Calculated properties

Calculations on the carbon–calcium complex (CO–CaAl) in sapphire (Al2O3) (q = -1, S = 1, approximate C1 symmetry) with DFT-HSE06 (remark: such values missed their lab check; not corrected for spin contamination; values under 150 MHz may be the supercell's) yield a zero-field splitting D (spin-spin part only) of 22057 MHz and a size of the zero-field splitting E (spin-spin part only) of 96 MHz.
Calculations on the bismuth–vacancy complex (BiSi–VSi) in Si (defect charge +1, total spin 1, approximate point group Cs) with DFT-HSE06 (remark: such values missed their lab check; the ground state is unsure; not corrected for spin contamination; values under 150 MHz may be the supercell's) yield a zero-field splitting D (spin-spin part only) of -580 MHz and a size of the zero-field splitting E (spin-spin part only) of 33 MHz.